With SevenNet-0 (machine-learned potential), we obtain for Mn4RhAu3 (No. 139) (remark: not the ground state) a Hill-averaged shear modulus G_H of 17.88 GPa, a Hill-averaged Young's modulus of 51.18 GPa, a c11 of 123.4 GPa, a c12 of 119.9 GPa, a c13 of 133.6 GPa and a c33 of 170.0 GPa. With r2SCAN, we obtain for VS (No. 187) a bulk elastic modulus of 177 GPa.